Simulation summary

An O atom (bonded to 2 Ga and 1 Zn; 3.78 Å from the defect) at interstitial H (charge -1; as a hydroxyl; nearest metals Zn at 2.4 Å, In at 2.7 Å, In at 2.8 Å, Ga at 2.8 Å and Ga at 3.0 Å) in In-Ga-Zn oxide (amorphous, 1:3:2 metal atomic ratio) was studied in DFT (r2SCAN) (remark: not checked against measurements; a learned potential made the glass; it may ionize in a larger cell; metals trap two of the electrons, and in HSE06 such forms are almost never as stable as charge +1; without the cell's charged background, about 0.2 eV higher per unit of positive charge; with the core hole its sign may differ), where its initial-state O 1s binding-energy shift (relative to its element's mean in the defect-free film) equals 0.21 eV and its initial-state O 1s binding-energy shift (relative to the same atom without the defect) equals 0.08 eV.

V_O containing one H in amorphous In_2Ga_1Zn_3O_x (charge -1, with H bonded to Ga at 1.59 Å, Zn at 1.81 Å, In at 2.39 Å, and 2.58 Å from the nearest O) was studied in DFT (r2SCAN) (remark: a learned potential made the glass; this method's wavenumbers just missed their lab check), where its highest harmonic wavenumber of H equals 1769 cm-1 and its Bader charge of H equals -0.46 e.

Within TASK on r²SCAN+rVV10 geometries, a zero-bias junction of w-AlN(0001) with Ti-terminated TiN(111) on both sides (10 cation planes thick, rock-salt TiN strained to fit the film, abrupt single-domain model) (remark: not checked against measurements; sensitive to spin) is found to have an out-of-plane electric field in the film (negative if it opposes the polarization) of 2.5 MV/cm.

Within optB88-vdW//rev-vdW-DF2, the reaction Ni(iPr-dad)2(g) + 2 SiH4(g) → NiSi2(s) + 8/3 CH3C(CH2)NH2(g) + 4/3 CH2CNH(g) + 8/3 C2H4(g) + 10/3 H2(g) (iPr-dad: 1,4-diisopropyl-1,4-diazabutadiene) (remark: this method missed its lab check, putting depositions too far uphill) is found to have an electronic reaction energy of 3.87 eV, a reaction free energy with each gas at 1 bar (200 °C) of -2.03 eV, a reaction free energy with each gas at 1 bar (300 °C) of -3.16 eV and a reaction free energy with each gas at 1 bar (400 °C) of -4.29 eV.

the gas-phase dissociative electron attachment e⁻ + SiMe3(acac) → SiMe3⁻ + acac (acac: acetylacetonato) was studied in PBE0-D3(BJ)//ωB97X-D3(BJ) (remark: not checked against measurements), where its thermochemical threshold energy at 0 K equals 3.30 eV.

the ligand-exchange pathway from WO2Cl2 + Zn(C2H5)2 to WO2(C2H5)Cl + Zn(C2H5)Cl in the gas phase was studied in ωB97X-D3(BJ), where its W-Cl distance (reacting bond in the first reactant) equals 2.25 Å, its W-Cl Mayer bond order (reacting bond in the first reactant) equals 1.09, its Hirshfeld charge on the W in the first reactant equals 0.78 e, its Zn-C distance (reacting bond in the second reactant) equals 1.96 Å, its Zn-C Mayer bond order (reacting bond in the second reactant) equals 0.97 and its Hirshfeld charge on the Zn in the second reactant equals 0.48 e.

Within LDA on r²SCAN+rVV10 geometries, a freestanding rutile-type SnO2 (P42/mnm) nanosheet with (110) faces and a thickness of 4 cation layers (bare) (remark: not checked against measurements) is found to have a surface energy (mean of both faces) of 1.35 J/m2, an energy relative to the bulk rutile (P42/mnm) phase of 451.4 meV per cation and a magnitude of the difference between its faces' vacuum levels of 0.00 eV.

Within DFT (r2SCAN), GaAs:Se (F-43m, N_Se = 6.9×10²⁰ cm⁻³, 3.12% of As sites) (periodic array of neutral dopants, at the undoped r2SCAN lattice, no spin-orbit coupling) (remark: not checked against measurements) is found to have a Fermi level above the conduction band edge (undoped host with as many electrons in rigid bands) of 0.747 eV and a density of states at the Fermi level (undoped host with as many electrons in rigid bands) of 3.3e+21 per eV per cm³.